Relaxed structures from a DFT study of B on Al's site next to Ga on Al's site in AlN (P63mc)

They can include metastable forms, forms that only their symmetry keeps from distorting, and reference structures, such as a clean host or a free molecule. Many lattices were held, and may come from another functional. Learned potentials proposed many of the starting structures, and made any amorphous part.

A supercell with the defect (34 Al, 1 B, 1 Ga and 36 N atoms), relaxed in r2SCAN:
72
Lattice="-7.7678 -2.6908 -4.9789 7.7678 2.6908 -4.9789 4.6607 -8.0725 4.9789" pbc="T T T"
N -1.544 -0.902 -8.054
N 1.571 -0.902 -8.044
Al 0.012 -1.789 -7.458
N -1.558 -4.48 -5.606
N 1.576 -4.461 -5.561
N 4.654 -4.497 -5.568
N -3.102 -1.799 -5.611
N 0.039 -1.783 -5.559
N 3.281 -1.694 -5.494
N 4.661 0.695 -5.494
Al 1.559 -6.274 -4.973
Al 4.65 -6.295 -4.975
Al -3.108 -3.585 -5.002
Al 0.001 -3.585 -4.987
Al 3.144 -3.551 -4.969
Al -1.549 -0.906 -4.979
Al 1.609 -0.877 -4.97
Al 6.202 1.737 -4.969
B 4.657 -0.896 -4.926
N 4.656 -0.895 -3.27
N -4.661 -6.255 -3.066
N -1.56 -6.307 -3.086
N 1.552 -6.276 -3.072
N 4.658 -6.285 -3.074
N 7.784 -6.283 -3.067
N -3.147 -3.565 -3.13
N 0.02 -3.571 -3.084
N 3.11 -3.591 -3.075
N 6.209 -3.599 -3.065
N -1.569 -0.914 -3.065
N 1.555 -0.886 -3.079
N 7.769 -0.889 -3.068
Al -3.118 -7.182 -2.488
Al -0.003 -7.174 -2.485
Al 3.103 -7.182 -2.484
Al 6.218 -7.175 -2.489
Al 1.552 -4.481 -2.484
Al 4.654 -4.492 -2.479
Al 7.77 -4.488 -2.483
Al 0.006 -1.786 -2.488
Al 3.12 -1.784 -2.545
Al 6.198 -1.786 -2.544
Al 9.324 -1.783 -2.484
Al 4.662 0.88 -2.544
Al -4.629 -4.462 -2.447
Ga -1.594 -4.463 -2.434
Al -3.111 -1.833 -2.448
N -1.551 -9.865 -0.579
N 3.096 -7.177 -0.58
N 6.212 -7.168 -0.59
N -0.028 -7.145 -0.58
N 1.513 -4.473 -0.579
N 4.646 -4.487 -0.58
N 7.783 -4.51 -0.582
N 10.858 -4.523 -0.582
N 0.007 -1.791 -0.588
N 3.118 -1.786 -0.635
N -1.735 -4.384 -0.453
Al 0.007 -8.963 -0.001
Al -1.6 -6.253 0.023
Al 1.541 -6.269 0.008
Al 4.655 -6.282 0.007
Al 7.783 -6.326 0.01
Al -0.051 -3.567 0.022
Al 3.092 -3.571 -0.001
Al 6.214 -3.59 -0.011
Al 1.568 -0.9 0.001
N 1.552 -6.271 1.909
N 4.651 -6.287 1.909
N 7.765 -6.277 1.904
Al 3.096 -7.188 2.495
Al 6.213 -7.172 2.5

A supercell with the defect (34 Al, 1 B, 1 Ga and 36 N atoms), relaxed in HSE06:
72
Lattice="-7.7678 -2.6908 -4.9789 7.7678 2.6908 -4.9789 4.6607 -8.0725 4.9789" pbc="T T T"
N -1.544 -0.902 -8.054
N 1.572 -0.903 -8.043
Al 0.013 -1.789 -7.458
N -1.558 -4.48 -5.607
N 1.577 -4.459 -5.561
N 4.653 -4.497 -5.568
N -3.102 -1.799 -5.612
N 0.041 -1.784 -5.558
N 3.289 -1.69 -5.491
N 4.661 0.686 -5.491
Al 1.56 -6.274 -4.973
Al 4.649 -6.295 -4.975
Al -3.108 -3.585 -5.002
Al 0.001 -3.585 -4.986
Al 3.145 -3.548 -4.969
Al -1.549 -0.907 -4.98
Al 1.612 -0.877 -4.971
Al 6.201 1.735 -4.969
B 4.657 -0.896 -4.928
N 4.657 -0.895 -3.278
N -4.661 -6.254 -3.065
N -1.56 -6.302 -3.084
N 1.552 -6.275 -3.071
N 4.657 -6.285 -3.074
N 7.785 -6.283 -3.066
N -3.144 -3.566 -3.13
N 0.016 -3.573 -3.082
N 3.109 -3.59 -3.075
N 6.209 -3.599 -3.064
N -1.569 -0.915 -3.065
N 1.555 -0.886 -3.079
N 7.769 -0.889 -3.068
Al -3.117 -7.182 -2.489
Al -0.003 -7.174 -2.486
Al 3.102 -7.182 -2.484
Al 6.218 -7.174 -2.489
Al 1.551 -4.48 -2.484
Al 4.654 -4.492 -2.478
Al 7.77 -4.488 -2.483
Al 0.007 -1.786 -2.489
Al 3.122 -1.783 -2.547
Al 6.197 -1.785 -2.546
Al 9.324 -1.783 -2.484
Al 4.662 0.879 -2.546
Al -4.627 -4.46 -2.446
Ga -1.596 -4.462 -2.434
Al -3.111 -1.835 -2.447
N -1.551 -9.865 -0.578
N 3.095 -7.178 -0.58
N 6.212 -7.168 -0.59
N -0.029 -7.144 -0.579
N 1.511 -4.472 -0.579
N 4.645 -4.487 -0.579
N 7.784 -4.511 -0.581
N 10.857 -4.525 -0.581
N 0.008 -1.791 -0.588
N 3.118 -1.786 -0.636
N -1.742 -4.381 -0.455
Al 0.007 -8.962 -0.002
Al -1.602 -6.25 0.023
Al 1.541 -6.268 0.008
Al 4.655 -6.283 0.007
Al 7.784 -6.328 0.01
Al -0.055 -3.567 0.022
Al 3.091 -3.57 -0.001
Al 6.214 -3.59 -0.011
Al 1.569 -0.901 0
N 1.552 -6.271 1.91
N 4.651 -6.288 1.91
N 7.766 -6.277 1.905
Al 3.096 -7.189 2.495
Al 6.213 -7.172 2.5

A supercell with the defect (34 Al, 1 B, 1 Ga and 36 N atoms), relaxed in PBEsol:
72
Lattice="-7.7678 -2.6908 -4.9789 7.7678 2.6908 -4.9789 4.6607 -8.0725 4.9789" pbc="T T T"
N -1.544 -0.902 -8.053
N 1.574 -0.904 -8.042
Al 0.013 -1.789 -7.459
N -1.558 -4.48 -5.61
N 1.577 -4.458 -5.56
N 4.652 -4.498 -5.569
N -3.101 -1.8 -5.613
N 0.043 -1.784 -5.557
N 3.295 -1.686 -5.488
N 4.66 0.679 -5.488
Al 1.56 -6.272 -4.973
Al 4.649 -6.296 -4.976
Al -3.106 -3.586 -5.001
Al -0.002 -3.586 -4.987
Al 3.144 -3.546 -4.97
Al -1.548 -0.908 -4.98
Al 1.614 -0.878 -4.972
Al 6.2 1.734 -4.97
B 4.656 -0.896 -4.93
N 4.656 -0.895 -3.284
N -4.662 -6.253 -3.065
N -1.56 -6.298 -3.083
N 1.553 -6.275 -3.071
N 4.657 -6.285 -3.074
N 7.787 -6.284 -3.066
N -3.14 -3.568 -3.128
N 0.011 -3.576 -3.081
N 3.108 -3.59 -3.075
N 6.208 -3.599 -3.065
N -1.57 -0.915 -3.064
N 1.555 -0.886 -3.079
N 7.768 -0.889 -3.069
Al -3.118 -7.181 -2.49
Al -0.003 -7.173 -2.486
Al 3.102 -7.182 -2.484
Al 6.219 -7.174 -2.49
Al 1.55 -4.481 -2.484
Al 4.653 -4.493 -2.479
Al 7.77 -4.488 -2.484
Al 0.006 -1.787 -2.489
Al 3.123 -1.782 -2.548
Al 6.194 -1.784 -2.548
Al 9.323 -1.782 -2.485
Al 4.662 0.877 -2.547
Al -4.626 -4.461 -2.442
Ga -1.595 -4.463 -2.429
Al -3.11 -1.835 -2.444
N -1.551 -9.865 -0.577
N 3.096 -7.178 -0.579
N 6.212 -7.168 -0.591
N -0.029 -7.143 -0.579
N 1.51 -4.472 -0.578
N 4.645 -4.486 -0.578
N 7.784 -4.511 -0.58
N 10.856 -4.526 -0.581
N 0.008 -1.791 -0.588
N 3.12 -1.785 -0.637
N -1.747 -4.378 -0.454
Al 0.009 -8.962 -0.002
Al 1.541 -6.268 0.008
Al 4.655 -6.283 0.007
Al 7.786 -6.328 0.008
Al -1.602 -6.249 0.02
Al -0.056 -3.568 0.019
Al 3.09 -3.569 -0.002
Al 6.214 -3.589 -0.011
Al 1.57 -0.901 0.001
N 1.552 -6.27 1.91
N 4.651 -6.287 1.91
N 7.765 -6.276 1.905
Al 3.096 -7.189 2.494
Al 6.213 -7.172 2.5

A supercell with the defect (34 Al, 1 B, 1 Ga and 36 N atoms), relaxed in RPBE:
72
Lattice="-7.7678 -2.6908 -4.9789 7.7678 2.6908 -4.9789 4.6607 -8.0725 4.9789" pbc="T T T"
N -1.544 -0.902 -8.054
N 1.572 -0.903 -8.042
Al 0.012 -1.789 -7.459
N -1.558 -4.481 -5.608
N 1.578 -4.459 -5.561
N 4.653 -4.498 -5.569
N -3.101 -1.798 -5.613
N 0.042 -1.783 -5.557
N 3.291 -1.688 -5.489
N 4.66 0.683 -5.489
Al 1.56 -6.272 -4.974
Al 4.648 -6.296 -4.976
Al -3.108 -3.585 -5.004
Al 0 -3.585 -4.989
Al 3.144 -3.547 -4.971
Al -1.548 -0.908 -4.98
Al 1.613 -0.877 -4.972
Al 6.2 1.735 -4.971
B 4.656 -0.896 -4.926
N 4.655 -0.894 -3.278
N -4.662 -6.253 -3.065
N -1.56 -6.308 -3.087
N 1.553 -6.275 -3.071
N 4.657 -6.285 -3.074
N 7.786 -6.282 -3.066
N -3.149 -3.564 -3.132
N 0.02 -3.571 -3.085
N 3.11 -3.591 -3.075
N 6.209 -3.6 -3.062
N -1.57 -0.915 -3.064
N 1.555 -0.885 -3.079
N 7.769 -0.889 -3.066
Al -3.118 -7.183 -2.49
Al -0.002 -7.175 -2.486
Al 3.103 -7.182 -2.484
Al 6.218 -7.174 -2.491
Al 1.553 -4.48 -2.484
Al 4.654 -4.493 -2.479
Al 7.771 -4.488 -2.484
Al 0.007 -1.785 -2.489
Al 3.122 -1.782 -2.547
Al 6.194 -1.785 -2.547
Al 9.323 -1.783 -2.485
Al 4.662 0.877 -2.546
Al -4.63 -4.461 -2.443
Ga -1.594 -4.463 -2.43
Al -3.111 -1.833 -2.445
N -1.55 -9.865 -0.576
N 3.095 -7.178 -0.579
N 6.212 -7.167 -0.591
N -0.029 -7.143 -0.579
N 1.51 -4.472 -0.578
N 4.644 -4.487 -0.578
N 7.785 -4.511 -0.581
N 10.856 -4.526 -0.581
N 0.008 -1.791 -0.588
N 3.118 -1.786 -0.637
N -1.744 -4.38 -0.445
Al 0.009 -8.962 -0.002
Al -1.601 -6.251 0.022
Al 1.541 -6.268 0.008
Al 4.655 -6.283 0.007
Al 7.786 -6.327 0.008
Al -0.054 -3.568 0.021
Al 3.09 -3.569 -0.002
Al 6.215 -3.59 -0.014
Al 1.569 -0.901 0.001
N 1.553 -6.27 1.91
N 4.65 -6.289 1.91
N 7.766 -6.277 1.905
Al 3.096 -7.189 2.494
Al 6.214 -7.171 2.5
